Simulation summary

Calculations on Ta₂Co (I4/mcm) with DFT (LDA) yield a density of states within about 0.4 eV of the Fermi energy of 0.930 states/eV per atom.

Calculations on a 2D sheet of InRhBr₆ (C2) (2 layers) with TASK yield an IP of 6.84 eV.

With HISS, we obtain for a (110)-oriented Sc₃CoZn₂ surface (P4/mmm) (6.8 Å film) a magnetic moment of 0.09 μB per atom.

Calculations on a neutral platinum antisite on the phosphorus site (Pt_P) in K₄PtP₂ (R3̄m) (28-atom cell, from the pure elements) with DFT-HSE06 (remark: doubtful: it includes the strain energy of another functional's geometry) yield an E_f of 1.65 eV.